When the loss of one H atom from adsorbed CH3C(CH2)CH3 to the Ru(0001) surface, leaving CH3C(CH)CH3* and H* is calculated with harmonic transition-state theory on rev-vdW-DF2 (remark: this method missed its lab check on barriers), the log10 of the forward rate constant in s⁻¹ (200 °C) is 11.6, the log10 of the forward rate constant in s⁻¹ (300 °C) is 11.9, the log10 of the forward rate constant in s⁻¹ (400 °C) is 12.1, the log10 of the backward rate constant in s⁻¹ (300 °C, per site at unit coverages) is 7.7 and the log10 of the reaction probability per collision from the gas (300 °C) is 0.0.
We ran harmonic transition-state theory on optB88-vdW//rev-vdW-DF2 on the reaction MoO2Br2* → MoO2Br* + Br* on Mo(110) precovered with 10.7 NH per nm² (1.12 nm² cell) (remark: the same calculation in rev-vdW-DF2 missed its lab check on clean surfaces' barriers; the layer rearranges into a higher form than its reference, and a lower one may exist; the barrier may be far too high, as the path may not begin at the reactant's lowest pose; the saddle has no imaginary mode on a rigid slab; may be too fast, as any rise to the separated fragments isn't counted) and found that its log10 of the forward rate constant in s⁻¹ (200 °C) is 1.7, its log10 of the forward rate constant in s⁻¹ (300 °C) is 3.5 and its log10 of the forward rate constant in s⁻¹ (400 °C) is 4.7.
We ran harmonic transition-state theory on rev-vdW-DF2 on the splitting of surface-bound C2H2 into 2 surface-bound CH fragments on rhodium(111) with a pre-existing zinc coverage of 15.9 atoms per nm² (supercell area of 1.01 nm²) (remark: this method missed its lab check on clean surfaces' barriers; the saddle has no imaginary mode on a rigid slab) and found that its log10 of the forward rate constant in s⁻¹ (200 °C) is -11.1, its log10 of the forward rate constant in s⁻¹ (300 °C) is -6.9, its log10 of the forward rate constant in s⁻¹ (400 °C) is -4.0, its log10 of the backward rate constant in s⁻¹ (300 °C, per site at unit coverages) is 10.4 and its log10 of the reaction probability per collision from the gas (300 °C) is -18.3.
When Al(CH3CH(CH2)CH3)F2* → Al(CH3CH(CH2)CH3)F* + F* on the Al/Co-terminated CoAl(110) surface is calculated with harmonic transition-state theory on r²SCAN+rVV10//rev-vdW-DF2 (remark: the same calculation in rev-vdW-DF2 missed its lab check on barriers; the slab's lower magnetic state isn't used), the log10 of the forward rate constant in s⁻¹ (200 °C) is 7.4, the log10 of the forward rate constant in s⁻¹ (300 °C) is 8.4, the log10 of the forward rate constant in s⁻¹ (400 °C) is 9.2, the log10 of the backward rate constant in s⁻¹ (300 °C, per site at unit coverages) is 12.4 and the log10 of the reaction probability per collision from the gas (300 °C) is 0.0.
We ran harmonic transition-state theory on rev-vdW-DF2 on Mo(NH)F2* dissociation to Mo(NH)F* and F* on the Mo/N termination of β-Mo2N(001) (remark: this method missed its lab check on barriers) and found that its log10 of the forward rate constant in s⁻¹ (200 °C) is 8.2, its log10 of the forward rate constant in s⁻¹ (300 °C) is 9.0, its log10 of the forward rate constant in s⁻¹ (400 °C) is 9.6 and its log10 of the backward rate constant in s⁻¹ (300 °C, per site at unit coverages) is 8.1.
When the splitting of adsorbed OH into hydrogen and oxygen adatoms on the ruthenium/silicon-terminated (110) face of RuSi with the CsCl crystal structure is calculated with harmonic transition-state theory on rev-vdW-DF2 (remark: this method missed its lab check on barriers), the log10 of the forward rate constant in s⁻¹ (200 °C) is 1.4, the log10 of the forward rate constant in s⁻¹ (300 °C) is 3.3, the log10 of the forward rate constant in s⁻¹ (400 °C) is 4.7 and the log10 of the backward rate constant in s⁻¹ (300 °C, per site at unit coverages) is 2.6.
We ran harmonic transition-state theory on rev-vdW-DF2 on the reaction Cu(CH3)* → Cu* + CH3* on Al-terminated θ-CuAl2(001) (remark: this method missed its lab check on barriers; the saddle has no imaginary mode on a rigid slab) and found that its log10 of the forward rate constant in s⁻¹ (200 °C) is 8.1, its log10 of the forward rate constant in s⁻¹ (300 °C) is 8.7 and its log10 of the forward rate constant in s⁻¹ (400 °C) is 9.1.
When *AlHBr → *AlH + *Br on the Al/Sc-terminated Al3Sc(111) facet is calculated with harmonic transition-state theory on r²SCAN+rVV10//rev-vdW-DF2 (remark: the same calculation in rev-vdW-DF2 missed its lab check on barriers), the log10 of the forward rate constant in s⁻¹ (200 °C) is 10.2, the log10 of the forward rate constant in s⁻¹ (300 °C) is 10.7, the log10 of the forward rate constant in s⁻¹ (400 °C) is 11.0 and the log10 of the backward rate constant in s⁻¹ (300 °C, per site at unit coverages) is 9.5.
We ran harmonic transition-state theory on r²SCAN+rVV10//rev-vdW-DF2 on the surface reaction Ta(NH3)F3(a) → Ta(NH2)F3(a) + H(a) on the N termination of ε-TaN(10-11) (remark: the same calculation in rev-vdW-DF2 missed its lab check on barriers) and found that its log10 of the forward rate constant in s⁻¹ (200 °C) is 5.9, its log10 of the forward rate constant in s⁻¹ (300 °C) is 7.1, its log10 of the forward rate constant in s⁻¹ (400 °C) is 8.0 and its log10 of the backward rate constant in s⁻¹ (300 °C, per site at unit coverages) is -7.8.
When H loss from CH2NH* to give CH2N* and H* on the Si-terminated (10-11) facet of hexagonal-phase MoSi2 is calculated with harmonic transition-state theory on optB88-vdW//rev-vdW-DF2 (remark: the same calculation in rev-vdW-DF2 missed its lab check on barriers), the log10 of the forward rate constant in s⁻¹ (200 °C) is 1.8, the log10 of the forward rate constant in s⁻¹ (300 °C) is 3.9, the log10 of the forward rate constant in s⁻¹ (400 °C) is 5.4, the log10 of the backward rate constant in s⁻¹ (300 °C, per site at unit coverages) is 3.8 and the log10 of the reaction probability per collision from the gas (300 °C) is 0.0.
When H2* + Cl* → HCl* + H* on Ir(111) is calculated with harmonic transition-state theory on RPBE//rev-vdW-DF2 (remark: only an estimate, as no saddle converged), the log10 of the forward rate constant in s⁻¹ (200 °C, per site at unit coverages) is 6.7, the log10 of the forward rate constant in s⁻¹ (300 °C, per site at unit coverages) is 7.3, the log10 of the forward rate constant in s⁻¹ (400 °C, per site at unit coverages) is 7.6 and the log10 of the backward rate constant in s⁻¹ (300 °C, per site at unit coverages) is 10.9.
We ran harmonic transition-state theory on r²SCAN+rVV10//rev-vdW-DF2 on the reaction CH3C(CH2)NCHCNC* → CH3C(CH2)NCHC* + CN* on Ni-terminated δ-Ni2Si(100) (axes b < a < c) (remark: the same calculation in rev-vdW-DF2 missed its lab check on barriers) and found that its log10 of the forward rate constant in s⁻¹ (200 °C) is 4.7, its log10 of the forward rate constant in s⁻¹ (300 °C) is 6.2 and its log10 of the forward rate constant in s⁻¹ (400 °C) is 7.3.
When Cl atom transfer from adsorbed SiH3Cl to the Si-terminated C54-TiSi2(111) surface, leaving SiH3* is calculated with harmonic transition-state theory on rev-vdW-DF2 (remark: this method missed its lab check on barriers; a pose with a barely broken bond is lower), the log10 of the forward rate constant in s⁻¹ (200 °C) is 8.9, the log10 of the forward rate constant in s⁻¹ (300 °C) is 9.3 and the log10 of the forward rate constant in s⁻¹ (400 °C) is 9.5.